Calculated properties

compound, space group, case, functional, energy of substitution [eV]
S1 Te5 Zn6, "Pm, #6", "copper-on-zinc substitution (site 5 of 6), 1 in 12", GGA-PBEsol, 0.97